DFT results

tetragonal Mn4SiTe2 (I4/mmm) by r2SCAN+rVV10 -> total magnetic moment per atom 0.0 μB per atom
BaRuPtAs2 (I4/mmm) by r2SCAN -> total magnetic moment per atom 0.0 μB per atom
orthorhombic KNO3 (Pmmn) by PBE -> total magnetic moment per atom 0.0 μB per atom
Lu2NiSn (Fm-3m) by r2SCAN -> total magnetic moment per atom 0.0 μB per atom